Computed values

| formula | space group | method | calculated least direct gap [eV] |
|---|---|---|---|
| Rb2NiP2 | I4/mmm | HSE06 | 0.65 |
| Ag2Mg2O6Te | C2/m | HSE06 | 2.83 |